α-cristobalite SiO2(101) surface with 4.9 single silanol groups per nm², band of the bend of CH bonded to two C and Hf (the 3rd highest in wavenumber of 4 such; 6 modes per cell) at the reacting site after the step O-H* + Hf(MeCp)2Me(OMe) → O-Hf(MeCp)2Me* + MeOH, cell area 1.6 nm² by rev-vdW-DF2 (remark: not checked against measurements; the product may have lower forms) -> IR band intensity per simulation cell (electric field along the surface normal) 17 km/mol